ordered Si3.5Ge2.5C in C2, neutral C vacancy, 56-atom host supercell / RS-DDH / calculated largest energy gap near the Fermi level: 0.334 eV / calculated electronic gap between occupied and empty levels: 0.334 eV